1. triclinic Nb2O5 (niobia) [P1], Mo(Nb) defect, position 1a, x/a = 0.71, y/b = 0.47, z/c = 0.0: r2SCAN with HSE06 band edges (remark: further charges may be stable; Its formation energy is below zero at every Fermi level, so either the crystal takes up this defect in bulk, or a competing phase that would limit it isn't listed) no. of unpaired e⁻ (charge +1) 0.00, no. of unpaired e⁻ (charge 0) 1